DFT results

r2SCAN+rVV10 gives the ligand transfer F* + SiBr4 → Br* + SiFBr3, which hands Br to a top Al atom (originally bonded to 5 F) on 5-fold site of α-AlF₃(011̄2) (surface unit cell of 1.92 nm²) (remark: the ligand ends on another atom) a Br···Al distance in the product between the atoms meant to bond of 4.03 Å.
HISS gives aluminum-site gold (Au_Al) in α-Al₂O₃ [R3̄c] (spin-polarized, total moment 0 μB at charge state +2 and 1 μB at charge state +1) (remark: such values missed their lab check) a Franck–Condon shift d_FC in charge state +2, from the geometry of charge state +1 of 1.46 eV, a Huang-Rhys parameter for charge state +2, from the relaxed geometry of charge state +1 of 20, a ħΩ (charge +2, +2/+1 configuration coordinate) of 65 meV, a Franck–Condon shift d_FC in charge state +1, from the geometry of charge state +2 of 1.59 eV, a Huang-Rhys parameter for charge state +1, from the relaxed geometry of charge state +2 of 23 and a ħΩ (charge +1, +2/+1 configuration coordinate) of 60 meV.
DD-r2SCAN predicts that silicon-site magnesium adjacent to silicon-site magnesium (Mg_Si–Mg_Si) in 4H-SiC (one Si(h) and one Si(k) site, total magnetic moment 3 μB in charge state -1 and 2 μB in charge state -2, metastable configuration for charge -2) (remark: the spin is unsure; the pair isn't bound at some charges; the carrier changes its orbital on the way; from an extrapolated curve; such barriers missed their lab check, and real ones can be far lower) has a classical electron capture barrier at charge -1 from the configuration coordinate diagram of 1.82 eV.
PBEsol predicts that polar orthorhombic (Pca21) Hf₀.₅Zr₀.₅O₂ with Ce on 12.5% of the cation sites ((001) epitaxial film, biaxial strain of 0%, alloy modelled by one Hf₁₄Zr₁₄Ce₄O₆₄ SQS, spatially uniform switching where the spacer layers turn polar and the polar layers turn into spacers) (remark: not checked against measurements) has an activation barrier for ferroelectric switching of 37.6 meV per formula unit, an energy difference between the reversed and initial states at fixed dopant positions of 4.8 meV per formula unit and a ferroelectric polarization P_s along c, half of the total reversal 2P_s of 48.0 μC/cm2.
PBEsol gives hydrogen in an interstitial position adjacent to a carbon substitutional (Hᵢ–C_Ge) in Ge-I (at the measured lattice, charge 0, C3v symmetry, local vibrational mode: the 2nd highest of 4, a bend or wag of H across its bond to C, 2-fold degenerate) an ω_harm (64-site cell, 1 k-point) of 879 cm^-1.
HSE06 gives gallium-site rhodium (Rh_Ga) in zinc-blende GaSb (remark: an unsure finite-size correction; a lower state may be missing) a ZPL position for hole capture by a center of charge -1 of 0.50 eV, a Franck–Condon shift for hole capture at charge -1 of 0.14 eV, an average phonon energy for hole capture in charge state -1 of 18 meV, a lower bound on the Huang–Rhys factor S for hole capture in charge state -1 of 8.2, a crossing-point barrier for nonradiative multiphonon hole capture by the center in charge state -1 of 0.22 eV and an emission peak energy for radiative hole capture in charge state -1 of 0.36 eV.
HSE06-D3(BJ)//r2SCAN+rVV10 gives the ligand transfer F* + HCOOH → HCOO* + HF, which hands HCOO to a top Sc atom (originally bonded to 5 F) on 5-fold site on the ScF₃(100) surface (surface unit cell of 1.62 nm²) (remark: r2SCAN+rVV10 missed its lab check on barriers; a lower path may exist) a barrier height measured from the adsorbed state of 1.86 eV, an E_TS relative to the separated reactants of 0.12 eV and an activation energy of the reverse reaction, measured from the adsorbed products of 1.48 eV.
HSE06 + one-dimensional multiphonon theory predicts that a missing gallium atom adjacent to gallium-site calcium (v_Ga–Ca_Ga) in β-Ga₂O₃ (first Ga site 4-coordinate by O, mean 1.84 Å, second Ga site 6-coordinate by O, mean 2.00 Å, spin-only moments 1 μB (charge +1) and 2 μB (charge 0)) (remark: the same atoms are lower as another defect; the spin is unsure; may be a broken-symmetry spin state; the carrier's state changes on the way, so the curve is extrapolated; from an extrapolated curve; other routes probably dominate; such values missed their lab check badly, and real capture can be far faster) has a direct multiphonon electron capture cross-section at 300 K, charge state +1 of 1.2e-21 cm², a direct multiphonon electron capture cross-section at 150 K, charge state +1 of 9.4e-23 cm², a direct multiphonon electron capture cross-section at 450 K, charge state +1 of 1.7e-20 cm², a direct multiphonon electron capture coefficient at 300 K for the defect in charge state +1 of 2.6e-14 cm³/s and an E_σ for electron capture near 300 K, initial charge state q = +1 of 0.15 eV.
HISS gives an N vacancy with added F near the interface of Si3N4 on the polar faces of GaN (1.2 Å into the amorphous Si3N4 from interface 1, the Ga face, (0001), of GaN against Si3N4) (remark: one site in one model; not checked against measurements) an energy gain on capture of a free F atom (positive if bound) without change of the charge state +2 of 6.83 eV, an energy gain on capture of a free F atom (positive if bound) without change of the charge state +1 of 4.83 eV, an energy gain on capture of a free F atom (positive if bound) without change of the charge state 0 of 5.38 eV, a binding energy relative to an isolated F atom (positive if bound) with the Fermi level at the valence band maximum of GaN of 5.23 eV, an E_bind(F) (isolated-atom reference, exothermic positive, E_F at midgap of GaN) of 5.72 eV and a F removal energy referenced to the free atom at E_F = E_v + E_g of GaN (positive if bound) of 4.68 eV.
r2SCAN+rVV10//rev-vdW-DF2 gives the reaction NH2* → NH* + H* on Ru/Si-terminated CsCl-type RuSi(110) precovered with 14.4 Si per nm² (0.97 nm² cell) (remark: the same calculation in rev-vdW-DF2 missed its lab check on clean surfaces' barriers) a difference in gas-referenced transition-state energy between the covered and clean surfaces (covered − clean) of -0.76 eV.
HSE06 ΔSCF on r2SCAN+rVV10 geometries predicts that a surface Ga atom (bonded to 4 O, and to N of the adsorbate; 1.0 Å below the adsorbate-free surface's top heavy atom) beside the adsorbed product of the step O-Zr(NMe2)3* + H2O → O-Zr(NMe2)2(OH)* + HNMe2 (earlier: Zr(NMe2)4 binds at O-H and loses NMe2 as HNMe2) on amorphous InGaZnO₄ with 6.9 OH groups/nm² (adsorbate coverage of 0.86 per nm²) (remark: its lab check passed, but had no case like this; one small patch, and a learned potential made the glass; the surface is metastable, as it has a lower form; the product may have lower forms) has a Ga 2p3/2 chemical shift referenced to the substrate's own Ga 2p3/2 line of 0.09 eV.
PBEsol gives the band of the O-H stretch of weakly hydrogen-bonded OH bonded to Al (4 modes per cell) at the reacting site before the step O-H* + HfCl4 → O-HfCl3* + HCl on AlN(10-10), with one OH on each top Al and one H on each top N (0.9 nm² cell) a mean bond length ⟨r⟩ of the stretching bonds of 0.977 Å.
RPBE//rev-vdW-DF2 gives the step Ta(N(CH₃)₂)5(NH₃)* -> Ta(N(CH₃)₂)4(NH₃)* + N(CH₃)₂* on the N-terminated ε-TaN(101̄1) slab (remark: this method puts whole depositions too far uphill) a ΔE of reaction with adsorbates at infinite separation of -1.96 eV.
rev-vdW-DF2 gives CH₃CH₂C on θ-CuAl₂(101), Al/Cu termination (remark: this method missed its lab check) a formation energy relative to CH₄(g) and H₂(g) of 2.95 eV.
rev-vdW-DF2//r2SCAN+rVV10 predicts that the removal of one surface atom as NH3(g) on amorphous Si₂N₂O with 1.7 NH₂, 3.4 OH and 3.4 NH per nm², after adsorbing 0.8 HF per nm² (surface unit cell of 1.18 nm²) (remark: not checked against measurements; a rebuilt layer, which a real surface needn't reach; an upper bound; one patch of a glass that a learned potential made; the starting surface has a lower form) has a ΔE_removal at the most favorable site found, with any ligands drawn from the surface of 4.21 eV.
rev-vdW-DF2 gives the band of the skeletal bend at CH bonded to two C and Hf (mixed with the bend of CH bonded to two C and Hf; skeletal bend at Hf bonded to five C and three O; the higher in wavenumber of 2 such; 2 modes per cell) at the reacting site before the step O-Hf(C5H5)(OH)2* + H2O → O-Hf(OH)3* + CpH (earlier: HfCp(NMe2)3 binds at O-H and loses NMe2 as HNMe2, then H2O replaces the grafted group's NMe2 with OH, releasing HNMe2 (twice)) on low-cristobalite SiO₂(101) (single-silanol coverage: 4.9 nm⁻²) (1.6 nm² supercell) (remark: not checked against measurements) an infrared band strength per cell for out-of-plane polarisation of 0.3 km/mol.
LAK with a full core hole on r2SCAN geometries predicts that an O atom (neighbours Zn at 2.00 Å (which has 4 O), Zn at 2.02 Å (4 O), Zn at 2.07 Å (4 O), In at 2.12 Å (4 O); 2.32 Å from the defect) at an O vacancy (charge +2; the missing O was bonded to 2 In and 1 Zn; nearest metals Zn at 2.1 Å, In at 2.4 Å, In at 2.8 Å, Zn at 3.1 Å and Zn at 3.1 Å) in a-In–Ga–Zn–O with cation ratio In:Ga:Zn = 2:1:3 (broadening width 1 eV, energies corrected to reproduce the experimental peak in ZnO) (remark: such values missed their lab check; a learned potential made the glass; includes a lasting rearrangement of the glass) has an O K-edge onset energy (σ = 0.25 Mb) of 531.80 eV, an intensity-weighted mean energy of the O K-edge absorption (528–548 eV) of 538.03 eV, an O K-edge XANES peak energy (peak 1 of 3) of 535.1 eV, a hν at the 2nd of 3 O K-edge absorption maxima of 537.2 eV and an oxygen K-edge NEXAFS peak position (3rd peak out of 3) of 542.9 eV.
r2SCAN-D4//ωB97X-D3(BJ) predicts that the gas-phase protolysis Pt(CH3)(NH2)(cod) + NH3 → Pt(NH2)2(cod) + CH4 (cod: 1,5-cyclooctadiene) (remark: the same calculation in ωB97M-V missed its lab check on transition metals' reaction enthalpies) has an enthalpy change from reactants to products at 298 K of -8.8 kJ/mol.
RPBE//r2SCAN+rVV10 gives the reaction GaCl(g) + H* → GaHCl* (insertion in a surface bond) at a surface N atom on H-covered (0001̄) surface of GaN (H adatoms at 0.75 per surface atom, 1.05 nm² cell) (remark: not checked against measurements) a ΔE‡ (from the adsorbed state) of 1.77 eV, a TS energy vs. separated reactants of 1.11 eV and an activation energy for the back reaction of 1.09 eV.
PBEsol on rescaled r2SCAN geometries predicts that an excess fluorine atom in a-Ru₇₂B₂₈ (avg. over cells, w/o ZPE) (remark: not checked against measurements; for H in metallic glasses such barriers are mostly above the measured ones; a learned potential made the glass) has an activation energy Q_p for permeation from gaseous F₂ on a per-atom basis of 1.64 eV.
B3LYP-D4/C-PCM gives the fourth transition state in the aqueous cleavage of the Si-O bond of Si(OSiH3)3-OH (a cluster model of SiO2) by water (helped by NH3) (3 further explicit waters, etchant at 1 mol/L, associative path; at this point: Si-O breaks) a r(Si–O_leaving) of 2.269 Å and an imaginary frequency magnitude of 104 cm^-1.
ωB97X-D3(BJ) gives the gas-phase ligand exchange Ti(CH3)Cl3 + SiH2I2 → TiCl3I + SiH2ICH3 an entropy of reaction at 298 K and 1 bar of -1.3 J/(mol K) and a reaction zero-point energy change ΔE_ZPE of 4.9 kJ/mol.
TASK on r2SCAN geometries gives 4H-SiC (P63mc) with Cd on 2.78% of the C sites (1.3×10²¹ cm⁻³) (periodic array of neutral dopants, site beside 4 Si (hexagonal), at the undoped r2SCAN lattice, site symmetry 3m, no spin-orbit coupling) (remark: not checked against measurements; another form is close in energy, and other methods may prefer it) a hole–dopant scattering potential (rms matrix element × cell volume) for states 0.79 Å⁻¹ apart and 0.27 eV from the band edge of 73 eV Å³.
r2SCAN+rVV10 gives a bilayer of GaSe-type GaInS2 (S-In-Ga-S from the bottom) on SnSe2 sliding from AbC AbbA to AbC BccB stacking (sites lettered from the bottom, anions in capitals, strained to a common lattice) (remark: not checked against measurements) an interlayer binding energy (in AbC AbbA stacking) of 15.43 meV/Å², an activation energy for interlayer sliding from AbC AbbA stacking of 15.04 meV per unit cell, an activation energy for interlayer sliding per unit area from AbC AbbA stacking of 1.229 meV/Å² and a ΔE_slide out of AbC BccB stacking of 14.68 meV per unit cell.
r²SCAN gives cubic zinc-blende GaN with 4.17% of the cations substituted by Li and 8.33% by Hf (relaxed lattice parameters and positions (zero stress), one Ga₄₂Hf₄Li₂N₄₈ SQS, no configurational averaging) (remark: not checked against measurements) an a of 4.541 Å.
r2SCAN on r2SCAN+rVV10 geometries predicts that a surface Si atom (bonded to 3 Co and 2 Si, and to O of the adsorbate; 0.1 Å below the adsorbate-free surface's top heavy atom; one of 2 alike) beside intact adsorbed RuO4 on clean Si-Co-Si trilayer-terminated CoSi₂(111) (adsorbate coverage of 0.91 per nm²) (remark: partly dissociated, with a bond stretched by over 18%; may be in another magnetic state; at best metastable, as a reacted form is lower; a bond of the surface opens) has a Bader charge on Si in the ground state of 1.12 e and a final-state Bader charge of Si, including the core-hole charge of 0.41 e.
r2SCAN with a full core hole predicts that an O atom (neighbours Ga at 1.94 Å (which has 4 O), Zn at 2.01 Å (4 O), Zn at 2.04 Å (4 O), Ga at 2.14 Å (4 O); 2.61 Å from the defect) at an O vacancy (charge 0; the missing O was bonded to 3 Ga; nearest metals Ga at 1.6 Å, Ga at 1.7 Å, Ga at 2.4 Å, Zn at 3.0 Å and Zn at 3.4 Å) in amorphous Ga-Zn oxide (Ga:Zn = 1:1) (1 eV broadening, energy scale calibrated to ZnO's measured peak) (remark: not checked against measurements; a learned potential made the glass) has an O K-edge XANES peak height (absolute cross section, peak 1 of 2) of 1.53 Mb and an O K-edge XANES peak height (absolute cross section, 2nd of 2 peaks) of 0.64 Mb.
DD-PBE0 on HSE06 geometries gives fluorine in an interstitial position adjacent to hafnium-site niobium (Fᵢ–Nb_Hf) in m-HfO₂ (charge -1, spin 1/2, about C1 symmetry, nucleus: O with 2 Hf at 2.04 to 2.05 Å and 1 Nb at 2.09 Å, 2.09 Å from the atom with the most spin) (remark: the sign means little, as η is near 1) an e²qQ/h for ¹⁷O of 1.46 MHz.
r2SCAN+rVV10 gives polar orthorhombic ZrO₂ (space group 29) with cation-site In at 6.25% and compensating O vacancies on 1.56% of the O sublattice (uniform switching through the tetragonal structure, (111) film, ε_biax = +2%, one quasirandom Zr₃₀In₂O₆₃ cell) a volume per cation at the transition state of 34.62 Å3 and a theoretical energy band gap (at the transition state) of 4.0 eV.
PBEsol predicts that the band of the bend of NH bonded to two Si (the lower in wavenumber of 2 such; one mode per cell) at the reacting site after the step N-H* + N-Hf(NH2)3* → (N)2Hf(NH2)2* + NH3 (earlier: HfCl4 binds at N-H and loses Cl as HCl, then NH3 replaces the grafted group's Cl with NH2, releasing HCl (three times)) on β-Si₃N₄(0001) with NH₂ and NH coverages of 6.0 and 6.0 nm⁻² (1.5 nm² supercell) (remark: not checked against measurements; the product may have lower forms; less sure, as it couples to atoms that were held) has an infrared band strength per cell for out-of-plane polarisation of 0.3 km/mol.
HSE06 on r2SCAN geometries gives a Ga atom (bonded to 4 O; 3.39 Å from the defect) at an O vacancy holding one H (charge -1; as H on metal; the missing O was bonded to 1 In and 2 Ga; nearest metals Ga at 1.8 Å, Ga at 2.0 Å, In at 2.5 Å, Zn at 3.3 Å and Ga at 3.4 Å) in amorphous In-Ga-Zn oxide (In:Ga:Zn = 1:4:1) (remark: such values missed their lab check; a learned potential made the glass; it may ionize in a larger cell; metals trap two of the electrons, and in HSE06 such forms are almost never as stable as charge +1) a ⁷¹Ga quadrupole coupling C_Q (eQV_zz/h) of 28.0 MHz.
ωB97M-V/C-PCM//B3LYP-D4 gives the aqueous Si-N bond scission in Si(SiH₃)₃-NHSiH₃, a silicon-rich nitride cluster, by HF (microsolvated by 3 extra waters, 1 mol/L etchant, associative route) (remark: this method missed its lab check; ωB97M-V's Si-N barriers are far below those from measured etch rates) an effective activation Gibbs energy at 25 °C (maximum rise above the lowest preceding minimum, reactants included) of 61.5 kJ/mol and a log10 of the Eyring rate constant per bond (s⁻¹) at 25 °C and 1 M etchant of 2.0.